r2SCAN meta-GGA predicts that hexagonal Co$_3$Ir (P-6m2) (remark: doubtful: two programs disagree under PBEsol) has a magnetic moment per atom of 1.52 Bohr magnetons per atom.
PET-OMAD-S (machine-learned potential) predicts that trigonal BaMg$_2$SbBi (P3m1) has a bulk elastic modulus of 36 GPa.
r2SCAN meta-GGA gives monoclinic Au$_5$BiF$_8$ (C2/m) a ⟨d$_{NN}$⟩ (Au site, 6-fold coordination) of 2.591 Å.
HSE06 hybrid DFT predicts that AuInSn (P4/nmm) has a formation energy from the elements of -0.07 eV atom⁻¹.
SCAN+rVV10 gives Cu2ZnIn2Se5 (Cm) (remark: doubtful: it includes the strain energy of another functional's geometry) a formation energy from the elements of -0.53 eV atom⁻¹.
HSE06 hybrid DFT gives orthorhombic PbCd$_3$Se$_3$Te (Pmm2) (+1.5% (010) biaxial strain) a calculated direct band gap of 2.207 eV.
SG4 predicts that monoclinic LaGaSi (C2/m) has an average volume per atom of 21.2 Å³/atom.
MS2 predicts that tetragonal TaMo$_2$ (P4/mmm) has a mean density of states in a window of roughly ±0.2 eV centred on E$_F$ of 0.465 states/eV per atom.
r2SCAN meta-GGA predicts that triclinic Sr$_4$PtAu (P-1) has a calculated band gap of 0.00 eV.
DFT-LDA gives tetragonal HfS (I4$_1$md) (-3% (001) biaxial strain) (remark: without LO-TO splitting) a highest-frequency Γ mode without LO–TO splitting of 380 cm⁻¹.
HSE06 hybrid DFT gives monoclinic Zn$_3$Pb$_2$SiP$_6$ (C2) a calculated band gap of 0.65 eV.
PET-MAD-S 1.6+D3(BJ) (machine-learned potential) predicts that monoclinic AgNCO (P2$_1$/m) (uniaxial strain ∥ [100]: -3%) has a lowest Γ-point phonon frequency excluding acoustic modes (imaginary reported as negative) of 37.35 cm⁻¹.